{"formula": "Dy₃CuSnSe₇", "sg": "P6₃", "xc": "DFT-r2SCAN", "splitting of the top two valence bands [eV]": 0.00}